{"compound": "MgAuIn", "space_group": "F-43m", "method": "DFT-r2SCAN", "energy of formation [eV/atom]": -0.47}
{"compound": "BaCu2Al", "space_group": "R-3m", "method": "DFT-PBEsol", "energy of formation [eV/atom]": -0.19}
{"compound": "HfZr3B4", "space_group": "Cm", "method": "MACE-MPA-0 (machine-learned potential)", "energy of formation [eV/atom]": -0.71}
{"compound": "NbTa₄W₅", "space_group": "P4/mmm, no. 123", "method": "DFT-PBEsol", "energy of formation [eV/atom]": -0.09}
{"compound": "Ga₇P₆Sb", "space_group": "R3m, no. 160", "method": "SevenNet-l3i5 (machine-learned potential)", "energy of formation [eV/atom]": -0.35}
{"compound": "Sr2CdSb2", "space_group": "Cmc21", "method": "PET-OMat-S (machine-learned potential)", "energy of formation [eV/atom]": -0.84}
{"compound": "Gd6Ga2CO", "space_group": "Fm-3m", "method": "DFT-HSE06", "energy of formation [eV/atom]": -0.97}
{"compound": "Au₂Nb", "space_group": "P6/mmm, no. 191", "method": "rMS-RPBEl", "energy of formation [eV/atom]": -0.25}
{"compound": "K₃Na₄RbS₄", "space_group": "I4mm, no. 107", "method": "MS0", "energy of formation [eV/atom]": -1.23}
{"compound": "C₂NbSi₂Ti₃", "space_group": "Pmm2, no. 25", "method": "SevenNet-l3i5 (machine-learned potential)", "energy of formation [eV/atom]": -0.39}
{"compound": "Sc2Si2S7", "space_group": "C2/m", "method": "MACE-MPA-0 (machine-learned potential)", "energy of formation [eV/atom]": -1.04}
{"compound": "NPtTa₃", "space_group": "Pm-3m, no. 221", "method": "DFT-r2SCAN", "energy of formation [eV/atom]": -0.73}
{"compound": "Na3HF2", "space_group": "P-3m1", "method": "LAK", "remark": "doubtful: it includes the strain energy of another functional's geometry", "energy of formation [eV/atom]": -2.15}
{"compound": "AlC₂Nb₄Ti", "space_group": "P-6m2, no. 187", "method": "r2SCAN+SOC", "energy of formation [eV/atom]": -0.50}
{"compound": "P₄Si₃", "space_group": "P6₃/m, no. 176", "method": "DFT-r2SCAN", "energy of formation [eV/atom]": 0.05}
{"compound": "Cd₅S₄SnTe₂", "space_group": "P3m1, no. 156", "method": "DFT-PBEsol", "energy of formation [eV/atom]": -0.43}